Calculated properties

LDA run on NaSbTe2 (space group P1), P1-type order, 58% pairs of dissimilar atoms (remark: doubtful: it includes the strain energy of another functional's geometry) finished: energy per atom referenced to the C2/c atomic arrangement = -5.265 meV atom⁻¹